DFT results

Ac₂SH₄ (R-3m, No. 166) was studied in hybrid DFT (HSE06) (remark: doubtful), where its me* equals 0.65 m₀.

TiPdGe (F-43m, No. 216) was studied in hybrid DFT (HSE06), where its me* equals 0.90 m₀.

Within DFT (r2SCAN), ordered GaTa₀.₅Nb₀.₅O₄ (P2, No. 3) (remark: doubtful) is found to have a me* of 1.19 m₀.

FrKI₂ (R-3m, No. 166) was studied in DFT (PBEsol), where its me* equals 0.31 m₀.

Within WC, AgHI₂ (I4/mcm, No. 140) is found to have a me* of 0.13 m₀.

Within DFT (LDA), ordered Cs₀.₅Rb₁.₅S (P-4m2, No. 115) is found to have a me* of 0.34 m₀.

KSrRhF₆ (P312, No. 149) was studied in HISS (remark: doubtful), where its me* equals 3.76 m₀.

Pb₂InO₃F (P4/nmm, No. 129) was studied in vdW-DF3-opt1, where its me* equals 0.51 m₀.

Pb4CdSe2Te3 (R3m) was studied in DFT (r2SCAN) (remark: doubtful), where its me* equals 0.18 m₀.

Within DFT (r2SCAN), NaBiSSe (R3m, No. 160) is found to have a me* of 0.23 m₀.

Mg₃Zn₃S₂Se₂Te₂ (P1, No. 1) was studied in DFT (PBEsol), where its me* equals 0.15 m₀.

ordered PbSnTe₀.₅S₀.₅Se (Pm, No. 6) was studied in HISS, where its me* equals 0.28 m₀.

Within MGGAC, CuAgV₂O₆ (R3, No. 146) (remark: doubtful) is found to have a me* of 2.10 m₀.

Within DFT (PBEsol), Pb2Sn2MgTe5 (R3m) (remark: doubtful: the gap is so narrow that the bands may be inverted) is found to have a me* of 0.14 m₀.

Rh₂SbAsSe₂ (P2₁, No. 4) was studied in optB86b-vdW, where its me* equals 0.40 m₀.

Within DFT (PBEsol), Rb₂CaBrClI₂ (Immm, No. 71) is found to have a me* of 0.33 m₀.

Within HSE06+D3(BJ), ordered AlSe₀.₂₅S₀.₇₅ (Cm, No. 8) (remark: doubtful) is found to have a me* of 0.42 m₀.

Cd₂Mg₄S₅Se (R3m, No. 160) was studied in LDA+U, where its me* equals 0.20 m₀.

Within DFT (r2SCAN), Ga₄GeSb₂Te (I-42m, No. 121) is found to have a me* of 0.03 m₀.

In₂C₃N₆ (R32, No. 155) was studied in r²SCAN+SOC, where its me* equals 1.24 m₀.

Within DFT (LDA), In2Ga2S3Se (P3m1) is found to have a me* of 0.15 m₀.

Within DFT (PBEsol), Sr4BaO5 (I4/mmm) (remark: doubtful) is found to have a me* of 0.52 m₀.

Within DFT (PBEsol), LuScV₂O₈ (I-4m2, No. 119) is found to have a me* of 1.07 m₀.

Ba₂FeH₆ (Fm-3m, No. 225) was studied in DFT (r2SCAN) (remark: doubtful), where its me* equals 1.25 m₀.